First-principles data

Calculations on the gas-phase dissociation SMe⁺ → CH3⁺ + S (parent molecule: methanethiyl radical) with ωB97M-V//ωB97X-D3(BJ) (remark: not checked against measurements) yield a dissociation energy at 0 K of 3.72 eV.

Calculations on the reaction [C2H3O2]* + MoCl5 → Cl* + [C2H3O2]MoCl4* at a full inhibitor layer of acetic acid (bound by AcOH → C2H3O2* + ½ H2; 7.4 per nm²) on clean W(110) (1.48 nm² supercell) with r2SCAN+rVV10 (remark: not checked against measurements) yield a transition-state energy (relative to the separated reactants) of 1.05 eV and a reaction energy (from the separated reactants to the adsorbed products) of -0.84 eV.

With ωB97M-V//ωB97X-D3(BJ), we obtain for gaseous NbOBr3 (name: tribromooxoniobium) a Br 4p share of the orbital emptied by vertical ionization of 100 % and a root-mean-square radius of the orbital emptied by vertical ionization of 2.6 Å.

With r²SCAN, we obtain for lithium diffusing interstitially in TiN in Fm-3m, no. 225 (remark: not checked against measurements) a migration barrier (in all three dimensions) of 1.63 eV and a solution energy at the highest saddle (against bulk Li) of 5.77 eV.

Calculations on the prereaction complex for the insertion RhCl(CO)2(g) + SiF2(g) → Rh(SiClF2)(CO)2(g) (spin multiplicity 1) with ωB97X-D3(BJ) yield an entropy at 298 K and 1 bar relative to the separated reactants of -174.4 J/(mol K) and a total Hirshfeld charge on the first reactant's atoms of -0.06 e.

Calculations on the SiCl2CH3* fragmentation step giving CH3* + SiCl2* on an Mo(110) slab with RPBE//rev-vdW-DF2 (remark: not checked against measurements) yield a reaction energy (each species adsorbed separately) of 0.29 eV.

Calculations on InGaZnO4 (space group R3m) doped with 3.1×10²¹ cm⁻³ Lu on 25% of the Zn sites (non-SOC calculation, crystal with distinct Ga and Zn layers, ordered array of charge-neutral dopants, undoped lattice constants from r2SCAN) with TASK on r2SCAN geometries (remark: not checked against measurements) yield a Fermi level above the conduction band edge (undoped host with as many electrons in rigid bands) of 1.899 eV and a density of states at the Fermi level (undoped host with as many electrons in rigid bands) of 3.3e+21 per eV per cm³.

Calculations on interstitial C in W5Si3 in I4/mcm with RPBE + defect scattering theory (remark: not checked against measurements; spin-orbit coupling would change it) yield a residual resistivity in the dilute limit (averaged over directions) of 34.8 μΩ cm per at.%.

With PBE0-D3(BJ), we obtain for gaseous BCl2(OEt) a dipole moment of 2.62 D, a HOMO energy of -8.87 eV, a calculated HOMO-LUMO gap of 8.53 eV, a zero-point energy of 205.6 kJ/mol, a standard entropy at 298 K of 361 J/(mol K) and a harmonic wavenumber of the strongest infrared band of 970 cm-1.

With r2SCAN+rVV10//rev-vdW-DF2, we obtain for F(ads) on Rh(111) (remark: the same calculation in rev-vdW-DF2 missed its lab check; the slab's lower magnetic state isn't used) an adsorption energy (negative if bound) of -3.75 eV and a formation energy (against HF(g) and H2(g)) of -0.08 eV.

Calculations on Ru substituting for Ni at the (110) twin boundary in MnP-type NiSi (substituting for Ni 2.9 Å from the boundary plane, one solute atom per 0.68 nm²) with r²SCAN (remark: not checked against measurements) yield a segregation energy from a substitutional site in bulk NiSi (negative if bound) of 0.13 eV.

Calculations on HfO2:Ti (6.25 cat%) in the monoclinic P21/c phase (ε_xx = ε_yy = -1% referred to the polar phase's (001) plane, this phase's own lowest-energy orientation, one SQS realization, Hf30Ti2O64) with PBEsol (remark: not checked against measurements) yield a mean static permittivity (at fixed strain) of 18.9, a static permittivity normal to the film (at fixed strain, with its long axis along the film's normal and its twofold axis in the film's plane) of 15.7, a mean optical permittivity of 5.13, a lowest principal static permittivity (at fixed strain) of 15.3, a middle principal static permittivity (at fixed strain) of 20.2 and a highest principal static permittivity (at fixed strain) of 21.3.

Calculations on a Ga atom (neighbours O at 1.86, 1.87, 1.96 and 2.08 Å; H at 1.70 Å; nearest metal In at 3.08 Å; 1.7 Å from the defect) at an O vacancy holding two H (charge +1; as two H on metals; the missing O was bonded to 1 In, 1 Ga and 1 Zn; nearest metals Zn at 1.7 Å, Ga at 2.0 Å, In at 2.3 Å, Ga at 2.8 Å and Zn at 3.6 Å) in amorphous InGaZnO_x (In/Ga/Zn molar ratio 2/1/1) with HSE06 on r2SCAN geometries (remark: a learned potential made the glass; the structure isn't a minimum in HSE06; this method's Ga and In couplings were 30 to 70% too small in two measured radicals; the isotropic part lacks core polarization; this form is never the stable one in HSE06) yield an isotropic ⁶⁹Ga hyperfine coupling of 196 MHz, a principal ⁶⁹Ga hyperfine value (smallest in size) of 171 MHz, a principal ⁶⁹Ga hyperfine value (middle in size) of 174 MHz and a principal ⁶⁹Ga hyperfine value (largest in size) of 243 MHz.

With ωB97X-D3(BJ), we obtain for the gas-phase reaction SiH2I2 + CH3OH → SiHI2OCH3 + H2 an activation entropy at 298 K and 1 bar (from separated reactants, singlet path) of -161.0 J/(mol K) and a zero-point contribution to the activation enthalpy (from separated reactants, singlet path) of -5.0 kJ/mol.

Calculations on CH3CC* → CH2CC* + H* on Cu(111) with rev-vdW-DF2 (remark: not checked against measurements) yield a reaction energy (each species adsorbed separately) of 0.68 eV.

With B2GP-PLYP-D3(BJ)//ωB97X-D3(BJ), we obtain for the gas-phase ion-pair formation e⁻ + MnBr(CO) → Mn(CO)⁺ + Br⁻ + e⁻ (remark: not checked against measurements; spin-contaminated) a thermochemical threshold energy at 0 K of 6.74 eV.

Calculations on the etch step (*O)2SiF2 + HF(g) → (*O)SiF3 + *OH (HF breaking the Si-O back bond; once the site has reacted with 1 HF) on α-cristobalite SiO2(101) with 4.9 F per nm² (1.63 nm² cell) with HSE06-D3(BJ)//r2SCAN+rVV10 with a CCSD(T) cluster correction (remark: r2SCAN+rVV10 missed its lab check on barriers) yield an activation barrier (from the adsorbed state) of 1.28 eV, a transition-state energy (relative to the separated reactants) of 1.13 eV, a reverse barrier of 1.26 eV and an overall barrier (largest rise from any state to a later one) of 1.28 eV.

With HSE06, we obtain for a vacancy of Ga next to interstitial H in zinc-blende GaAs in F-43m (charge -1, spin 1/2, about Cs symmetry, nucleus: Ga with 4 As at 2.43 to 2.48 Å, 2.43 Å from the atom with the most spin, mean of 2 alike) (remark: probably depends on the cell's size; rough, as it's sensitive to the k-mesh; the isotropic part lacks core polarization) an isotropic ⁶⁹Ga hyperfine coupling a of -34.6 MHz and an axial ⁶⁹Ga hyperfine coupling b (A∥ = a + 2b) of 2.05 MHz.

Calculations on a Ga atom (neighbours O at 1.90, 1.94, 1.95, 1.97, 1.99 and 2.21 Å; nearest metal Ga at 2.94 Å; 4.88 Å from the defect) at an O vacancy (charge +1; the missing O was bonded to 3 Ga; nearest metals Ga at 1.9 Å, Ga at 2.0 Å, Ga at 2.2 Å, Ga at 3.1 Å and Ga at 3.3 Å) in amorphous Ga2O3 (a-Ga2O3) with HSE06 on r2SCAN geometries (remark: not checked against measurements; a learned potential made the glass; this method's Ga and In couplings were 30 to 70% too small in two measured radicals; the isotropic part lacks core polarization; this form is never the stable one in HSE06) yield an isotropic ⁶⁹Ga hyperfine coupling of 50.0 MHz, a principal ⁶⁹Ga hyperfine value (smallest in size) of 48.1 MHz, a principal ⁶⁹Ga hyperfine value (middle in size) of 48.4 MHz and a principal ⁶⁹Ga hyperfine value (largest in size) of 53.6 MHz.

With PW6B95-D3(BJ)//ωB97X-D3(BJ), we obtain for the reactant complex of the gas-phase ligand exchange Al(CH3)2Cl + AlI3 → Al(CH3)ClI + Al(CH3)I2 (singlet) (remark: not checked against measurements) an enthalpy at 298 K relative to the separated reactants of -123.7 kJ/mol.

Calculations on an In atom (bonded to 6 O at 2.07 to 2.42 Å) in amorphous phase of InGaZnO4 (270 K/ps quench) (defect-free, melt-quenched sample 3) with LAK on r2SCAN geometries (remark: such values missed their lab check, which had only other elements; a learned potential made the glass) yield a quadrupole coupling C_Q of ¹¹⁵In of 226 MHz.

With PBE0-D3(BJ)//ωB97X-D3(BJ), we obtain for the dissociative attachment of a free electron to BiI2 (gas phase, products BiI⁻ and I) (remark: not checked against measurements; a ground state's spin is unsure) a thermochemical threshold energy at 0 K of 0.06 eV.

Calculations on the gas-phase ion-pair formation e⁻ + HiPr-fmd → (CH3)2CHNHCHNC(CH3)2⁺ + H⁻ + e⁻ (parent molecule: N,N'-diisopropylformamidine) with PBE0-D3(BJ)//ωB97X-D3(BJ) (remark: not checked against measurements) yield a thermochemical threshold energy at 0 K of 8.09 eV.

Calculations on the net deposition reaction Ni(CO)4 (g) + 4 SiH3Cl (g) -> NiSi2 (s) + 2 SiCl2 (g) + 4 CO (g) + 6 H2 (g) with optB88-vdW//rev-vdW-DF2 (remark: this method missed its lab check, putting depositions too far uphill) yield an electronic reaction energy of 4.28 eV, a reaction free energy with each gas at 1 bar (200 °C) of -0.31 eV, a reaction free energy with each gas at 1 bar (300 °C) of -1.17 eV and a reaction free energy with each gas at 1 bar (400 °C) of -2.03 eV.